Cr2Ni5Ru (space group Immm, No. 71) by DFT-r2SCAN -> plasma frequency 4.11 eV, rms Fermi velocity 2.77 ×10⁵ m/s, resistivity times mean free path 9.09 ×10⁻¹⁶ Ω m², lowest plasma frequency 4.01 eV, highest plasma frequency 4.17 eV, resistivity times mean free path along best axis 8.85 ×10⁻¹⁶ Ω m²
LaYGa (space group Pnma) by DFT-r2SCAN -> plasma frequency 1.38 eV, rms Fermi velocity 2.43 ×10⁵ m/s, resistivity times mean free path 66.2 ×10⁻¹⁶ Ω m², lowest plasma frequency 1.33 eV, highest plasma frequency 1.42 eV, resistivity times mean free path along best axis 60.2 ×10⁻¹⁶ Ω m²
CrFe (space group P4/nmm, No. 129) by DFT-r2SCAN -> plasma frequency 3.14 eV, rms Fermi velocity 2.45 ×10⁵ m/s, resistivity times mean free path 14.5 ×10⁻¹⁶ Ω m², lowest plasma frequency 0.57 eV, highest plasma frequency 3.82 eV, resistivity times mean free path along best axis 9.81 ×10⁻¹⁶ Ω m²
Sc5Zr3N8 (space group R-3m, No. 166) by DFT-r2SCAN -> plasma frequency 5.99 eV, rms Fermi velocity 9.19 ×10⁵ m/s, resistivity times mean free path 12.7 ×10⁻¹⁶ Ω m², lowest plasma frequency 5.95 eV, highest plasma frequency 6.01 eV, resistivity times mean free path along best axis 12.7 ×10⁻¹⁶ Ω m²